Compound & Case & Functional & Remark & Result \\
\hline
t-Hf₀.₅Zr₀.₅O₂ (110) slab in vacuum (P42/nmc, 2 cation layers) & indexed with a = 3.6 Å, b = 3.6 Å, c = 5.2 Å, alternating Hf/Zr planes, unpassivated, symmetry imposed & one-shot HSE06 on r2SCAN+rVV10 orbitals and geometries & not checked against measurements; keeps its phase only while its symmetry is held & surface energy (mean of both faces) 2.93 J m-2; relative energy with the bulk monoclinic (P21/c) phase set to zero 2525.4 meV per cation \\
a free-standing (011) film of 12 cation layers cut from polar orthorhombic (Pca21) HfO2 & polar axis c, 1×2 cell, with 1 × (O²⁻ added on the positive face and O²⁻ taken off on the negative face) per 74 Å² cell & r2SCAN on r2SCAN+rVV10 geometries & not checked against measurements & surface energy (mean of both faces) 1.74 J m-2; relative energy with the bulk monoclinic (P21/c) phase set to zero 397.5 meV per cation; bulk energy of the parent phase with respect to monoclinic P21/c bulk 61.7 meV per cation; reaction energy per pair of charges placed on the surfaces, relative to the clean slab (negative if favourable) -3.597 eV; vacuum level on the side the polarization points toward minus that on the opposite side -0.02 eV \\
freestanding ZrO₂ membrane with (001) faces and 6 cation layers, derived from the monoclinic P21/c polymorph & 1 O per face in a 27 Å² surface unit cell, each replaced with 2 Cl & LDA on r2SCAN+rVV10 geometries & not checked against measurements & surface energy (mean of both faces, relative to the crystal and free HCl and H2O at 0 K) 0.59 J m-2; E_form referenced to monoclinic P21/c bulk and free molecular HCl and H₂O at 0 K 165.1 meV per cation; oxygen-to-chlorine substitution energy of the bare film per O replaced by 2 Cl (reactant HCl, byproduct H₂O, negative if favorable) -2.092 eV; magnitude of the vacuum-level step across the film 0.00 eV \\